Simulation summary

Q: What does r2SCAN give for TaW2B6 (R-3m) (-0.5% uniaxial strain along [11-20])?
A: The DOS near EF (about ±0.2 eV) is 0.284 states/eV per atom, the E(ε) − E(0) is 0.308 meV per atom and the longitudinal stress in uniaxial tension (+) or compression (−) is -2.465 GPa.